## benzene adsorbed on TiN(111), with a full layer of O in the places of the next N, coverage 1.08 per nm², intact
rev-vdW-DF2 results
remark: not checked against measurements; an idealized termination
adsorption energy (negative if bound): -0.44 eV